TiZrGe2O8 (space group I-4m2, no. 119), 1/1 superlattice by G0W0+BSE → binding energy of the lowest direct exciton 0.677 eV, energy of the lowest bright exciton 4.214 eV, refractive index at 589 nm with excitons 2.276
gadolinium arsenate (space group I41/amd, no. 141) by HSE06+BSE (remark: doubtful) → binding energy of the lowest direct exciton 0.720 eV, energy of the lowest bright exciton 5.257 eV, refractive index at 589 nm with excitons 1.846
NaNbO3 (space group P4mm) by HSE06+BSE → binding energy of the lowest direct exciton 0.541 eV, energy of the lowest bright exciton 3.517 eV, onset of strong absorption (10 per μm) 3.367 eV, reflectance at 589 nm 16.36 %, refractive index at 589 nm 2.358
M'-gadolinium tantalate by HSE06+BSE (remark: doubtful) → binding energy of the lowest direct exciton 0.991 eV, refractive index at 589 nm with excitons 2.146
3R-ScAgO2 by HSE06+BSE → binding energy of the lowest direct exciton 0.341 eV, energy of the lowest bright exciton 3.898 eV, refractive index at 589 nm with excitons 2.451
SnVO4 (space group Cmmm, no. 65), 1/1 superlattice by HSE06+BSE → binding energy of the lowest direct exciton 1.738 eV, energy of the lowest bright exciton 2.397 eV
zircon-type scandium vanadate (space group I41/amd, no. 141) by HSE06+BSE → binding energy of the lowest direct exciton 0.527 eV, refractive index at 589 nm with excitons 2.304
tetragonal barium titanate (space group P4mm, no. 99) by HSE06+BSE → binding energy of the lowest direct exciton 0.414 eV, energy of the lowest bright exciton 3.420 eV, onset of strong absorption (10 per μm) 3.293 eV, reflectance at 589 nm 18.02 %, refractive index at 589 nm 2.475; vs measured: refractive index 2.365 (at 546 nm)
hexagonal lanthanum oxide by HSE06+BSE (remark: doubtful) → binding energy of the lowest direct exciton 0.479 eV, refractive index at 589 nm with excitons 2.205; vs measured: refractive index 1.89 (at 2000 nm)